We ran r²SCANh on InAl3N4 [P3m1] (+2% uniaxial strain along [0001]) and found that its calculated energy band gap is 2.30 eV.